Simulation summary

1. a-SiO2 with OH coverage of 4.1 nm⁻², C atom (in a molecule with no bond to the surface; bonded to 2 H and 2 C; 0.9 Å below the adsorbate-free surface's top heavy atom) of intact adsorbed HexSH, coverage 0.69 per nm²: PBEsol ΔSCF on r²SCAN+rVV10 geometries (remark: its lab check passed, but had no case like this; one small patch, and a learned potential made the glass; the surface is metastable, as it has a lower form) C 1s binding energy (referenced to the vacuum level of the adsorbate-free surface, calibrated to one measured line) 290.02 eV
2. bare Ru(0001), C atom (bonded to 2 H and 2 C; one of 2 alike) of intact adsorbed trimethyl(pyrrolidino)silane, coverage 0.99 per nm²: r²SCAN ΔSCF on r²SCAN+rVV10 geometries (remark: its lab check passed, but had no case like this; the hole is probably overscreened in this small cell) Fermi-referenced C 1s XPS binding energy calibrated to a single measured peak 285.36 eV